First-principles data

Crystal	Symmetry	System	Method	Remark	Surface formation energy [J/m^2]
NbRu3	P63/mmc	(0001) surface, 4.3 Å thick film	DFT-r2SCAN	-	2.33
ScZrSe	P4/nmm	(101) surface, 10.4 Å film	DFT-PBEsol	-	1.66
Ca2YAu3	Cmmm	(010) surface, 22.8 Å thick film	DFT-r2SCAN	-	0.71
CsBC2F8	P21/m	(010) surface, 11.3 Å film	DFT-HSE06	-	0.07
Ti2Co7	Fmmm	(001) surface, 5.8 Å film	DFT-PBEsol	doubtful	2.70
YTaN2	R-3m	(10-10) surface, 3.7 Å thick film	PET-OMat-S (machine-learned potential)	-	1.70
Ag5Cu3	I4mm	(100) surface, 5.9 Å thick film	DFT-PBEsol	-	1.27
BaAl2Sn2	I4/mmm	(100) surface, 9.3 Å thick film	DFT-r2SCAN	doubtful: it includes the strain energy of another functional's geometry	0.52
KAuCl2	C2/m	(100) surface, 12.2 Å thick film	DFT-PBEsol	-	0.07
WTiO4	Pmc21	(110) surface, 7.2 Å thick film	DFT-r2SCAN	-	0.60
Pd6Zn2B	Fm-3m	(111) surface, 13.7 Å thick film	DFT-HSE06	doubtful: it includes the strain energy of another functional's geometry	1.24
YInSe2	R3m	(11-20) surface, 4.0 Å thick film	DFT-r2SCAN	-	0.47
BaZnBiSb	I4/mmm	(100) surface, 4.5 Å thick film	DFT-PBEsol	-	0.53
ilmenite-type zinc metastannate	-	(0001) surface, 14.0 Å thick film	rigid-ion Morse (force field)	-	0.87
BaHfSe3	Cmcm	(001) surface, 13.0 Å thick film	HISS	doubtful: it includes the strain energy of another functional's geometry	0.40
Ti3CoPd2	P4/mmm	(101) surface, 10.8 Å film	DFT-r2SCAN	doubtful	2.09